Simulation summary

At the DFT-r2SCAN level, ScInW2N6 [Pm, No. 6] (-3% biaxial strain parallel to (100)) shows a lowest zone-centre optic mode frequency (negative when imaginary) of 60.51 cm⁻¹.
At the MACE-MPA-0 (machine-learned potential) level, L12 Pt3Sn (ε_biax = +1% in the (111) plane, all other strains zero) shows a lowest zone-centre optic mode frequency (negative when imaginary) of 73.82 cm⁻¹.
According to PET-OMat-S (machine-learned potential), Au2InBS4 [I-4, No. 82] has a lowest zone-centre optic mode frequency (negative when imaginary) of -31.24 cm⁻¹.
According to PET-OMat-S (machine-learned potential), Sc2MoO6 [I-42m, No. 121] has a lowest zone-centre optic mode frequency (negative when imaginary) of 97.13 cm⁻¹.
According to DFT-PBEsol, Zn2SnTe2Se2 [P2, No. 3] (at a pressure of 4 GPa) has a lowest zone-centre optic mode frequency (negative when imaginary) of 44.02 cm⁻¹.
At the DFT-HSE06 level, Sc3C2 [P-3m1, No. 164] (at a pressure of 10 GPa) shows a lowest zone-centre optic mode frequency (negative when imaginary) of 195.5 cm⁻¹.
At the MACE-MPA-0+D3(BJ) (machine-learned potential) level, BaSr2NiO4 [C2/c, No. 15] shows a lowest zone-centre optic mode frequency (negative when imaginary) of 55.82 cm⁻¹.
According to DFT-r2SCAN, GaIn3As2BiSb [Cm] has a lowest zone-centre optic mode frequency (negative when imaginary) of 28.02 cm⁻¹.
At the DFT-PBEsol level, AuAgF6 [R-3] shows a lowest zone-centre optic mode frequency (negative when imaginary) of 39.74 cm⁻¹.
At the PET-MAD-S 1.6 (machine-learned potential) level, Mo3N [P-6m2] shows a lowest zone-centre optic mode frequency (negative when imaginary) of 37.52 cm⁻¹.
At the rigid-ion Morse (force field) level, ZnSiO3 ilmenite (-0.75% strain applied along the [1-100] axis) shows a lowest zone-centre optic mode frequency (negative when imaginary) of 154.5 cm⁻¹.
At the MACE-MPA-0+D3(BJ) (machine-learned potential) level, Cu2Bi2O2SSe [P4mm, No. 99] (-1.2% strain applied along the [001] axis) shows a lowest zone-centre optic mode frequency (negative when imaginary) of 54.97 cm⁻¹.